Computed values

## NiAl3 (Pnma)
DFT (r2SCAN) results
vibrational free energy (50 K): 46 meV/atom
vibrational free energy (100 K): 44 meV/atom
vibrational free energy (200 K): 33 meV/atom
vibrational free energy (298 K): 13 meV/atom
vibrational free energy (600 K): -90 meV/atom
vibrational free energy (1000 K): -285 meV/atom

## In2S3 (R-3)
DFT (r2SCAN) results
vibrational free energy (50 K): 34 meV/atom
vibrational free energy (100 K): 30 meV/atom
vibrational free energy (200 K): 11 meV/atom
vibrational free energy (298 K): -18 meV/atom
vibrational free energy (600 K): -149 meV/atom
vibrational free energy (1000 K): -382 meV/atom

## KHg2O2I (P6_222, no. 180)
r2SCAN+rVV10 results
vibrational free energy (50 K): 35 meV/atom
vibrational free energy (100 K): 28 meV/atom
vibrational free energy (200 K): 1 meV/atom
vibrational free energy (298 K): -36 meV/atom
vibrational free energy (600 K): -189 meV/atom
vibrational free energy (1000 K): -449 meV/atom

## MnRh2S4 (Fd-3m)
DFT (r2SCAN) results
vibrational free energy (50 K): 46 meV/atom
vibrational free energy (100 K): 44 meV/atom
vibrational free energy (200 K): 33 meV/atom
vibrational free energy (298 K): 12 meV/atom
vibrational free energy (600 K): -92 meV/atom
vibrational free energy (1000 K): -288 meV/atom

## Zr2InC MAX phase (P6_3/mmc, no. 194)
DFT (r2SCAN) results
vibrational free energy (50 K): 47 meV/atom
vibrational free energy (100 K): 45 meV/atom
vibrational free energy (200 K): 30 meV/atom
vibrational free energy (298 K): 6 meV/atom
vibrational free energy (600 K): -107 meV/atom
vibrational free energy (1000 K): -315 meV/atom

## Fr2CaH4 (I4/mmm, no. 139)
DFT (r2SCAN) results
vibrational free energy (50 K): 76 meV/atom
vibrational free energy (100 K): 71 meV/atom
vibrational free energy (200 K): 53 meV/atom
vibrational free energy (298 K): 29 meV/atom
vibrational free energy (600 K): -79 meV/atom
vibrational free energy (1000 K): -275 meV/atom

## InSeS (P2_1/c, no. 14)
r2SCAN+rVV10 results
vibrational free energy (50 K): 29 meV/atom
vibrational free energy (100 K): 24 meV/atom
vibrational free energy (200 K): 2 meV/atom
vibrational free energy (298 K): -30 meV/atom
vibrational free energy (600 K): -173 meV/atom
vibrational free energy (1000 K): -422 meV/atom

## CrMo2Se4S2 (Pc, no. 7)
r2SCAN+rVV10 results
vibrational free energy (50 K): 41 meV/atom
vibrational free energy (100 K): 39 meV/atom
vibrational free energy (200 K): 25 meV/atom
vibrational free energy (298 K): 2 meV/atom
vibrational free energy (600 K): -111 meV/atom
vibrational free energy (1000 K): -319 meV/atom

## AlCrSe3 (Pnma)
DFT (r2SCAN) results
vibrational free energy (50 K): 37 meV/atom
vibrational free energy (100 K): 33 meV/atom
vibrational free energy (200 K): 16 meV/atom
vibrational free energy (298 K): -11 meV/atom
vibrational free energy (600 K): -137 meV/atom
vibrational free energy (1000 K): -362 meV/atom

## CaAl2S4 (Cccm, no. 66)
DFT (r2SCAN) results
vibrational free energy (50 K): 48 meV/atom
vibrational free energy (100 K): 45 meV/atom
vibrational free energy (200 K): 32 meV/atom
vibrational free energy (298 K): 10 meV/atom
vibrational free energy (600 K): -98 meV/atom
vibrational free energy (1000 K): -298 meV/atom

## MoF4 (P1, no. 1)
r2SCAN+U+rVV10 results
vibrational free energy (50 K): 60 meV/atom
vibrational free energy (100 K): 58 meV/atom
vibrational free energy (200 K): 48 meV/atom
vibrational free energy (298 K): 30 meV/atom
vibrational free energy (600 K): -62 meV/atom
vibrational free energy (1000 K): -241 meV/atom

## Mg2BN2Cl (Pbca, no. 61)
DFT (r2SCAN) results
vibrational free energy (50 K): 83 meV/atom
vibrational free energy (100 K): 82 meV/atom
vibrational free energy (200 K): 73 meV/atom
vibrational free energy (298 K): 56 meV/atom
vibrational free energy (600 K): -27 meV/atom
vibrational free energy (1000 K): -190 meV/atom